Simulation summary

We ran DFT (r2SCAN) on InRu2Y3 (P4/mmm, #123) and found that its energy of formation is -0.47 eV per atom.
When InGa6P7 (R3m) is calculated with DFT (r2SCAN), the energy of formation is -0.48 eV per atom.
We ran DFT (PBEsol) on Sn2SiSe3S (Cm, #8) (Cm order with 39% unlike pairs) and found that its energy of formation is -0.39 eV per atom.
We ran DFT (PBEsol) on ScTiO3 (Pm-3m, #221) and found that its energy of formation is -2.82 eV per atom.
When In2Au5Ag (Pmm2, #25) is calculated with DFT (r2SCAN), the energy of formation is -0.15 eV per atom.
We ran DFT (r2SCAN) on YbTlF3 (Pm-3m, #221) (remark: doubtful: two programs disagree under PBEsol) and found that its energy of formation is -3.55 eV per atom.
We ran RPA@PBEsol on PtCr (P4/mmm, #123) (remark: doubtful: it includes the strain energy of another functional's geometry) and found that its energy of formation is -0.28 eV per atom.
We ran DFT (LDA) on RuNi3Ge2Si2 (Amm2) (remark: doubtful: it includes the strain energy of another functional's geometry) and found that its energy of formation is -0.35 eV per atom.